First-principles data

| Compound | System | Theory | Remark | Quadrupole coupling C_Q of ⁶⁷Zn [MHz] |
|---|---|---|---|---|
| amorphous InGaZnO4 | Zn atom (bonded to 5 O; to 4 O without the defect; 3.68 Å from the defect) at interstitial H (charge -1; as a hydroxyl; nearest metals Zn at 2.4 Å, Ga at 2.5 Å, Ga at 2.7 Å, Zn at 2.9 Å and Zn at 2.9 Å) | LAK on r²SCAN geometries | such values missed their lab check; a learned potential made the glass; it may ionize in a larger cell; metals trap two of the electrons, and in HSE06 such forms are almost never as stable as charge +1; the sign means little, as η is near 1 | -22.5 |